Simulation summary

gaseous GeBr2I (name: dibromoiodogermyl radical) was studied in binary-encounter-Bethe (BEB) theory on G0W0 levels//ωB97X-D3(BJ) (remark: not checked against measurements), where its total electron-impact ionization cross section Q_ion(10 eV) equals 0.124 Å², its total electron-impact ionization cross section Q_ion(12 eV) equals 1.40 Å², its total electron-impact ionization cross section Q_ion(15 eV) equals 4.74 Å², its total electron-impact ionization cross section Q_ion(20 eV) equals 9.34 Å², its total electron-impact ionization cross section Q_ion(30 eV) equals 14.6 Å² and its total electron-impact ionization cross section Q_ion(50 eV) equals 17.6 Å².